Compound & Space group & Method & Result \\
\hline
PbCdP2 & I-42d & DFT-r2SCAN & shear modulus (VRH average) 26.36 GPa; polycrystalline Young's modulus (Hill) 68.39 GPa; elastic constant C11 77.83 GPa; elastic constant C12 45.61 GPa; elastic constant C13 45.18 GPa; elastic constant C33 78.30 GPa \\
Ag2CsCl3 & Cmcm & SevenNet-l3i5 (machine-learned potential) & shear modulus (VRH average) 4.16 GPa; polycrystalline Young's modulus (Hill) 10.73 GPa; highest Gamma-point phonon wavenumber of the calculated cell 224.7 cm^-1; polycrystalline Poisson's ratio ν (Hill average) 0.288; longitudinal acoustic velocity (polycrystalline average) 1.936 km/s; isotropic aggregate VS 1.056 km/s \\